Formula & Case & Functional & Remark & Instantaneous restoring force experienced by the AlCl3 moiety at time 19.3 fs [eV/Å] & Instantaneous restoring force experienced by the AlCl3 moiety at time 41.8 fs [eV/Å] & Instantaneous restoring force experienced by the AlCl3 moiety at time 73.3 fs [eV/Å] & Instantaneous restoring force experienced by the AlCl3 moiety at time 158.8 fs [eV/Å] & Instantaneous restoring force experienced by the AlCl3 moiety at time 337.3 fs [eV/Å] & Instantaneous restoring force experienced by the AlCl3 moiety at time 464.8 fs [eV/Å] \\
\hline
non-crystalline Al2O3 with OH, rearranged, then with added HCl at an areal density of 5.4 nm⁻² & recoil ejection of AlCl3 from the surface, recoil: 5.273 eV to whole AlCl3, direction: outward normal, surface attachment: 1 Al-O bond, depth of group's Al below highest atom: 1.57 Å, cell: 1.11 nm², temperature: 0 K, one trajectory & r²SCAN molecular dynamics & may be off, as the trajectory didn't conserve energy well; a learned potential made the glass & 2.95 & 3.14 & 2.98 & 0.10 & -0.20 & -0.20 \\